At the optB88-vdW//r2SCAN+rVV10 level, the reaction O-H* + benzaldehyde → O-(benzaldehyde·H)* on amorphous SiO2 surface with an OH density of 4.1 nm⁻² (lateral cell area: 1.45 nm²) (remark: r2SCAN+rVV10 missed its lab check on barriers; one patch of a glass that a learned potential made; the slab has a lower form) shows an ETS − EIS, with the adsorbed state as initial state (IS) of 1.35 eV and an energy of the transition state with respect to the separated reactants of -0.18 eV.